Computed values

According to DFT (r2SCAN), Nb3MoSi4 in Pm has a N(E) within ~0.2 eV of EF of 0.525 states/eV per atom.